Computed values

crystal; space group; system; theory; result
tetragonal Sr2SeS(110); P4/mmm, no. 123; film thickness 12.4 Å; r²SCAN; surface formation energy 0.4 J/m²
monoclinic Al2Sc3N5(100); C2/m, no. 12; film thickness 10.4 Å; PBE; electron affinity (EA) 3.4 eV
hexagonal ZrSiC2(10-10); P63mc, no. 186; film thickness 8.6 Å; PBEsol; computed direct band gap 0.464 eV
tetragonal SnSi4Ge5; I-4m2, no. 119; Al substitutional on Si (AlSi) (site 1 of 2), x_Al = 25%; PBEsol; "lattice constant a 3.974 Å; unit-cell parameter c 29.14 Å; average bond length at the dopant site (4 nearest neighbors) 2.495 Å; relative variation of the volume per atom 2.105 %"
trigonal HfO2; P-3m1, no. 164; ultrathin sheet, 3-layer; LDA; cleavage energy 0.1 J/m²
FeCo4Ni; P3m1; Ga substituting for Co (site 4 of 4), under +1% of biaxial strain in the (0001) plane, 6.25% Ga; PBE; "DOS within ~0.4 eV of E_F 1.077 states/eV per atom; near-E_F spin polarization -43.68 %; net spin magnetic moment per cell 34.86 μ_B; largest local spin magnetic moment μ_spin 2.362 μ_B"
orthorhombic AlInN2(010); Pna21, no. 33; film thickness 16.6 Å; PBEsol; valence band maximum below the vacuum level 5.6 eV
orthorhombic PtCoFe(100); Imm2, no. 44; film thickness 5.3 Å; PBEsol; workfunction 4.7 eV